Simulation summary

formula & symmetry & case & functional & remark & result \\
\hline
a-In-Ga-O (cation ratio In:Ga = 1:2) & - & O atom (bonded to 3 Ga; 2.67 Å from the defect) at interstitial H (charge -1; as H on metal; nearest metals Ga at 1.5 Å, Ga at 2.5 Å, Ga at 3.0 Å, Ga at 3.1 Å and Ga at 3.3 Å) & r2SCAN & not checked against measurements; a learned potential made the glass; usually not the lowest form at this charge; without the cell's charged background, about 0.2 eV higher per unit of positive charge; with the core hole its sign may differ & O 1s binding energy shift without final-state effects, relative to the O average in the defect-free film -0.15 eV; initial-state O 1s core-level shift (CLS) from the same atom's binding energy in the pristine structure -0.24 eV \\
intermediate in the aqueous oxidation of the Si-H bond of SiH2(GeH3)-H (a cluster model of SiGe) by peracetic acid with HF & - & 3 further explicit waters, etchant at 1 mol/L, its parts already together, multistep oxidation; at this point: adduct & B3LYP-D4/C-PCM & - & r(Si–H_leaving) 1.491 angstrom; d(Si–O) of the new bond 2.031 angstrom; angle between the newly formed bond and the leaving-group bond 78 degrees \\
the second transition state in the aqueous cleavage of the Ti-O bond of Ti(OH)3-OTi(OH)3 (a cluster model of TiO2) by acetic acid & - & 3 further explicit waters, etchant at 1 mol/L, a path on which the metal first binds the new group; at this point: H transfer & ωB97M-V/SMD//B3LYP-D4 & - & Ti-O WBO (bond to leaving group) 0.39; IAO atomic charge at the Ti centre 1.47 e; leaving O atom charge (IAO) -0.79 e \\
SiGe (F-43m) with Zn on 3.12% of the Si sites (7.3×10²⁰ cm⁻³) & - & ordered alloy, periodic array of neutral dopants, at the undoped r2SCAN lattice, no spin-orbit coupling & HSE06 on r²SCAN geometries & not checked against measurements & hole–dopant scattering potential (rms matrix element × cell volume) for states 0.57 Å⁻¹ apart and 0.34 eV from the band edge 170 eV Å³ \\
4H-silicon carbide & P63mc & C–F defect pair (C_{Si}–F_{C}), occupying the hexagonal Si and quasi-cubic (k) C sites, and after gaining an electron the hexagonal C and hexagonal Si sites, net magnetization 1 μB in charge state -2 and 0 μB in charge state -3, metastable in charge state -3 & DD-r²SCAN & one charge is never the lowest (negative U); such values missed their lab check & emission linewidth at 0 K for hole capture by the -3 charge state 0.35 eV \\
surface reaction CoCl2_ad → CoCl_ad + Cl_ad on Si-terminated CoSi2(111) in the presence of 6.3 coadsorbed I per nm² & - & surface cell area 1.12 nm² & harmonic transition-state theory on optB88-vdW//rev-vdW-DF2 & the same calculation in rev-vdW-DF2 missed its lab check on clean surfaces' barriers; the layer has a lower arrangement that the search missed; the saddle has no imaginary mode on a rigid slab; counts from the reactant's rearranged layer; the top may be too high, as its layer is in a higher form than the reactant's & lg(k_rev/s⁻¹) at 300 °C, site-normalised, unit coverages -0.1; common logarithm of the reaction probability per surface collision from the gas phase at 300 °C, layer blocking not included 0.0 \\
elementary step CH3CCH* + * → CH2CCH* + H* on Rh(100) & - & - & rev-vdW-DF2 & not checked against measurements & reaction energy at infinite separation of the adsorbed species 0.02 eV \\
m-zirconium dioxide & - & substitutional Be impurity at the Zr site, charge -1, spin 1/2, about C1 symmetry, nucleus: O with 3 Zr at 2.10 to 2.20 Å and 1 O at 2.19 Å, 2.19 Å from the atom with the most spin & HSE06 & this charge is never the stable one & ¹⁷O principal hyperfine coupling constant (smallest in magnitude) -2.84 MHz; ¹⁷O A-tensor eigenvalue of intermediate magnitude -3.67 MHz; largest-magnitude principal value of the ¹⁷O hyperfine tensor -160 MHz; core correction A_1c to the ¹⁷O Fermi-contact hyperfine coupling 45.1 MHz \\
wurtzite zinc oxide & - & substitutional C impurity at the O site, spin-polarized, total moment 2 μB at charge state 0 and 1 μB at charge state -1 & DD-r²SCAN & - & acceptor ionization energy (0/−) 2.70 eV; (0/−) CTL below the CBM 0.65 eV \\
SiMe3(NHSiMe3) adsorbed on bare hexagonal La2O3(0001) & - & associative (non-dissociative) adsorption at 0.83 nm⁻² & r²SCAN+rVV10 & not checked against measurements & E_slab+ads − E_slab − E_ads,free -0.87 eV \\
zinc-blende InP & F-43m & P on In's site next to P on In's site, charge -1, spin 1/2, about C1 symmetry, nucleus: In with 4 P at 2.55 to 2.58 Å, 4.41 Å from the atom with the most spin & PBEsol on HSE06 geometries & this charge is never the stable one; the isotropic part lacks core polarization & Fermi contact hyperfine parameter a of ¹¹⁵In 152 MHz; b(¹¹⁵In) (A∥ = a + 2b) 7.14 MHz \\
amorphous SiO2 with one OH group to six Si (modelled as Si36O75H6) & - & reaction Si-OH + H2S → Si-SH + H2O of one molecule with one Si-OH bond, at one 1.61 Å bond picked for a low transition state, with the attacked Si bonded to 4 O, and the leaving O to 1 H and 1 Si at an angle of 125° to the bond & r²SCAN+rVV10 & barely checked against measurements; the glass is a bond-switching model; probably about 0.2 eV too low, to judge by coupled cluster on molecules; the highest of 2 saddles & TS energy (relative to the isolated molecule and bare glass) 1.23 eV; activation energy relative to the molecule's lowest-energy state next to the bond 1.66 eV \\